{"formula": "Na3Cu3P2", "sg": "#166", "xc": "r2SCAN", "theoretical density [g/cc]": 3.65, "decomposition energy (negative if stable) [meV per atom]": -17, "cohesion energy [eV atom⁻¹]": 3.12}
{"formula": "CsNaCa2Re2O10", "sg": "#129", "xc": "r2SCAN", "computed energy gap [eV]": 2.23}